Calculated properties

- hydroxylated α-cristobalite SiO2(101) (single silanols, 4.9 OH/nm²), reaction O-SiH(NMe2)2* + tBuOH → O-SiH(NMe2)(OtBu)* + HNMe2 (co-reactant's ligand exchange; following O-H* + SiH(NMe2)3 → O-SiH(NMe2)2* + HNMe2; the grafted Si is bonded to one O of the surface), simulation box cross-sectional area: 1.63 nm2: transition-state theory on HSE06-D3(BJ)//r²SCAN+rVV10 (remark: r2SCAN+rVV10 missed its lab check on barriers; a higher saddle may lie on the way) log10 of the rate constant (s⁻¹) for reaction from the adsorbed state at 100 °C -7.0, log10 of the rate constant (s⁻¹) for reaction from the adsorbed state at 200 °C -3.1, log10 of the rate constant (s⁻¹) for reaction from the adsorbed state at 300 °C -0.5, log10 of the rate constant (s⁻¹) for reaction from the adsorbed state at 400 °C 1.3
- β-Si3N4(0001) terminated with 6.0 NH2 and 6.0 NH groups per nm², reaction N-SiH2(NHtBu)* + N → N-SiH(NHtBu)* + NH (hydrogen abstraction by a radical; following N-H* + SiH2(NHtBu)2 → N-SiH2(NHtBu)* + tBuNH2; the grafted Si is bonded to one NH of the surface), simulation box cross-sectional area: 1.50 nm2: transition-state theory on rev-vdW-DF2//r²SCAN+rVV10 (remark: not checked against measurements) log10 of the rate constant (s⁻¹) for reaction from the adsorbed state at 300 °C 10.6, log10 of the rate constant (s⁻¹) for reaction from the adsorbed state at 400 °C 10.9
- bare (0001) surface of α-Al2O3, reaction BCl3 → BCl2* + Cl* (dissociative adsorption), slab model with a 1.37 nm² lateral cell: transition-state theory on r²SCAN+rVV10 (remark: this method missed its lab check on barriers) log10 of the rate constant in s⁻¹ from the adsorbed state at 100 °C 12.0
- (01-12) face of α-AlF3 after addition of one AlF3 formula unit, ligand transfer F* + Hhfac → hfac* + HF, which hands hfac to the added Al atom (originally bonded to 5 F), periodic surface cell, 1.92 nm² in area: transition-state theory on rev-vdW-DF2//r²SCAN+rVV10 (remark: r2SCAN+rVV10 missed its lab check on barriers; a higher saddle may lie on the way; a lower path may exist; the barrier may be largely the molecule's release from another site; the products lie above the transition state) log10 of the rate constant (s⁻¹) from the adsorbed state at 150 °C -11.2, log10 of the rate constant (s⁻¹) from the adsorbed state at 250 °C -6.6, log10 of the rate constant (s⁻¹) from the adsorbed state at 350 °C -3.5
- hydroxylated (-111) surface of monoclinic HfO2, bearing 2.3 terminal and 2.3 bridging OH groups per square nanometre, reaction O-H* + Sb(OEt)3 → O-Sb(OEt)2* + EtOH (first ligand exchange), slab model with a 1.31 nm² lateral cell: transition-state theory on r²SCAN+rVV10 (remark: this method missed its lab check on barriers; crowded by its periodic images; other bonds change too; the products lie above the transition state; the saddle may be that of another motion) log10 of the rate constant in s⁻¹ from the adsorbed state at 100 °C 6.1, log10 of the rate constant in s⁻¹ from the adsorbed state at 200 °C 7.7, log10 of the rate constant in s⁻¹ from the adsorbed state at 300 °C 8.7, log10 of the rate constant in s⁻¹ from the adsorbed state at 400 °C 9.5
- otherwise clean Ge(001)-2×1, reaction CH3* + H* → CH4(g) (recombinative desorption) at facing atoms of two dimer rows (Ge-CH3 and Ge-H), 2.56 nm² cell: transition-state theory on rev-vdW-DF2//r²SCAN+rVV10 (remark: r2SCAN+rVV10 missed its lab check on barriers) log₁₀ of the first-order rate constant for barrier crossing at 300 °C, in s⁻¹ -1.7, log₁₀ of the first-order rate constant for barrier crossing at 400 °C, in s⁻¹ 0.5, log₁₀ of the first-order rate constant for barrier crossing at 500 °C, in s⁻¹ 2.1
- clean Si(001)-(2×1) whose top two atomic layers are Ge, reaction SiH4(g) → SiH3* + H* (dissociative adsorption) at the two atoms of one dimer (bare Ge and bare Ge), slab model with a 2.36 nm² lateral cell: transition-state theory on r²SCAN+rVV10 (remark: this method missed its lab check on barriers) log10 of the rate constant in s⁻¹ from the adsorbed state at 1000 °C 9.3
- β-ZrF4(100) slab with one ZrF4 unit added, ligand transfer F* + NbCl5 → Cl* + NbFCl4, which hands Cl to the added Zr atom (originally bonded to 6 F), periodic surface cell, 1.54 nm² in area: transition-state theory on r²SCAN+rVV10 (remark: this method missed its lab check on barriers; a higher saddle may lie on the way; a lower path may exist; the products lie above the transition state) log10 of the rate constant (s⁻¹) from the adsorbed state at 150 °C 7.7, log10 of the rate constant (s⁻¹) from the adsorbed state at 250 °C 8.7, log10 of the rate constant (s⁻¹) from the adsorbed state at 350 °C 9.3
- silicon (100)-(2×1) surface whose dimers each carry one NH2 and one H, with NH2 always on the same side of the row, etch step (*Si)2(*SiH)Si(NH2) + H2O(g) + H2O(g) → (*Si)2Si(NH2)(OH) + *SiH2 + H2O(g) (H2O breaking the Si-Si dimer bond, with a second H2O as the proton's relay), simulation box with 1.18 nm² in-plane area: transition-state theory on HSE06-D3(BJ)//r²SCAN+rVV10 (remark: r2SCAN+rVV10 missed its lab check on barriers; the saddle may be that of another motion) log10 of the rate constant in s⁻¹ for reaction from the adsorbed state at 25 °C -16.2, log10 of the rate constant in s⁻¹ for reaction from the adsorbed state at 250 °C -4.3, log10 of the rate constant in s⁻¹ for reaction from the adsorbed state at 600 °C 2.0
- otherwise clean GaAs(001)-c(4×4)α, reaction CH3* + H* → CH4(g) (recombinative desorption) at the two atoms of one dimer (Ga-CH3 and As-H), the dimer is the middle one of its block, 1.28 nm² cell: transition-state theory on HSE06-D3(BJ)//r²SCAN+rVV10 (remark: r2SCAN+rVV10 missed its lab check on barriers; the surface rearranged as it relaxed) log₁₀ of the first-order rate constant for barrier crossing at 400 °C, in s⁻¹ 1.6, log₁₀ of the first-order rate constant for barrier crossing at 550 °C, in s⁻¹ 3.7, log₁₀ of the first-order rate constant for barrier crossing at 700 °C, in s⁻¹ 5.2
- otherwise unpassivated AlSb(110) surface, reaction CH3* + H* → CH4(g) (recombinative desorption) at two bonded surface atoms (Al-CH3 and Sb-H), slab model with a 1.61 nm² lateral cell: transition-state theory on r²SCAN+rVV10 (remark: this method missed its lab check on barriers) log₁₀ of the first-order rate constant for barrier crossing at 400 °C, in s⁻¹ 3.9, log₁₀ of the first-order rate constant for barrier crossing at 550 °C, in s⁻¹ 5.5, log₁₀ of the first-order rate constant for barrier crossing at 700 °C, in s⁻¹ 6.6